* ZnO, complex of the O vacancy and the O vacancy, charge +1, spin 1/2, about C1 symmetry, nucleus: Zn with 3 O at 1.93 to 1.94 Å, 3.35 Å from the atom with the most spin: DD-PBE0 on HSE06 geometries (remark: this charge is never the stable one) eQV_zz/h (⁶⁷Zn) 44.6 MHz, site spin magnetisation (Voronoi-cell integration) 0.158 electrons
* InGaZnO4 (space group P2/m), Li on Zn's site next to N on O's site, Ga and Zn ordered in rows, charge +3, spin 1/2, on the O site with 2 Ga and 2 Zn at a mean 1.99 Å, about C1 symmetry, nucleus: Zn with 4 O at 1.93 to 2.16 Å, 3.01 Å from the atom with the most spin: DD-PBE0 on HSE06 geometries eQV_zz/h (⁶⁷Zn) 49.7 MHz, site spin magnetisation (Voronoi-cell integration) 0.002 electrons